DFT results

- MnAu<sub>5</sub> [P-62m]: TM net magnetic moment μ 0.72 μ_B/atom
- MnGaO<sub>3</sub> [P6<sub>3</sub>/mmc], on the lattice of NiGaO3: DFT-r2SCAN net magnetic moment μ 0.80 μ_B/atom
- Ba2LaRuO6 (barium lanthanum ruthenium oxide) [R-3, No. 148], uniaxial strain ∥ [11-20]: -1%: optB88-vdW (remark: not the ground state) net magnetic moment μ 0.30 μ_B/atom
- MnFeZn<sub>4</sub> [P4/mmm], +0.8% uniaxial strain along [100]: DFT (LDA) net magnetic moment μ 0.84 μ_B/atom
- Co9CuPd2 [Immm]: DFT-HSE06 (remark: doubtful: the cell isn't fully relaxed) net magnetic moment μ 1.57 μ_B/atom
- CoNiCu<sub>4</sub> [P2/m]: DFT-HSE06 net magnetic moment μ 0.52 μ_B/atom
- tetragonal rutile VO<sub>2</sub>, at 10 GPa: HSE12s net magnetic moment μ 0.33 μ_B/atom
- AgMnO<sub>2</sub> [C2/m], -1% biaxial strain in the (100) plane: DFT-r2SCAN (remark: not the ground state) net magnetic moment μ 1.00 μ_B/atom
- Mg<sub>3</sub>FeO<sub>4</sub> [Pm-3m]: mBEEF (remark: not the ground state) net magnetic moment μ 0.00 μ_B/atom
- ScFeAu<sub>4</sub> [P4/mmm]: DFT (LDA) net magnetic moment μ 0.50 μ_B/atom
- FeWB<sub>4</sub> [Immm]: DFT-PBEsol net magnetic moment μ 0.41 μ_B/atom
- ordered MnHgSe<sub>0.5</sub>Te<sub>1.5</sub> [P3m1]: DFT-HSE06 (remark: not the ground state) net magnetic moment μ 1.25 μ_B/atom
- MnGa<sub>2</sub>S<sub>2</sub>O<sub>2</sub> [C2]: EV93 (remark: not the ground state) net magnetic moment μ 0.71 μ_B/atom
- Ti2MnFePt4 [Cmmm]: PBEsol+SOC net magnetic moment μ 0.72 μ_B/atom
- GdLiO<sub>2</sub> [R-3m]: DFT-r2SCAN net magnetic moment μ 1.75 μ_B/atom
- Nb<sub>3</sub>CrC<sub>4</sub> [Pm-3m], +2% biaxial strain in the (001) plane: DFT-PBEsol net magnetic moment μ 0.26 μ_B/atom